| Crystal | System | Method | Remark | ZPE correction to the forward barrier (H) [eV] | ZPE correction to E_a,fwd with D in place of H [eV] | Zero-point shift of the backward barrier, protium [eV] | Zero-point energy correction to the reverse barrier for deuterium [eV] | ZPE correction to ΔE_rxn with ordinary hydrogen (protium) [eV] | ΔZPE of reaction for D [eV] |
|---|---|---|---|---|---|---|---|---|---|
| Si dangling bond back-bonded to three C atoms near the interface of SiO₂ on the polar (0001) and (000-1) faces of 4H-SiC | 0.8 Å into the 4H-SiC from interface 1, the Si face, (0001), of 4H-SiC against SiO2, total charge +1, reaction: Si-H + H in a bond of the channel → bare Si + H2 | r²SCAN | one path at one site in one model; the H2 is bound to the site; only H's modes are counted; the same calculation in HSE06 missed its lab check | -0.109 | -0.077 | -0.036 | -0.026 | -0.073 | -0.051 |